Calculations on ordered NbW$_{0.25}$Mo$_{0.75}$ (space group P4/mmm, #123) with GGA-PBEsol yield an atomic volume of 16.4 Å³ per atom.
Calculations on NaCs2AsCl6 (space group Fm-3m) with r²SCAN yield an atomic volume of 29.0 Å³ per atom.
Calculations on Ag$_4$HClBr$_2$ (space group P2/m, #10) with r²SCAN yield an atomic volume of 19.8 Å³ per atom.
With HSE, we obtain for CsRbK$_2$BeAs$_2$ (space group R3m, #160) an atomic volume of 38.3 Å³ per atom.
With r²SCAN, we obtain for ordered Cd$_{0.5}$Hg$_{0.25}$Zn$_{0.25}$Te$_{0.75}$S$_{0.25}$ (space group Pmm2, #25) an atomic volume of 30.7 Å³ per atom.
Calculations on ordered Cu$_2$Te$_{0.5}$Se$_{2.5}$ (space group I4/m, #87) with GGA-PBEsol yield an atomic volume of 18.0 Å³ per atom.
With r²SCAN, we obtain for intermetallic SrCaPt$_3$Zn (space group R3m, #160) an atomic volume of 19.1 Å³ per atom.
With PET-OMAD-S (machine-learned potential), we obtain for ordered GaP$_{0.75}$As$_{0.25}$ (space group P3m1, #156) an atomic volume of 20.7 Å³ per atom.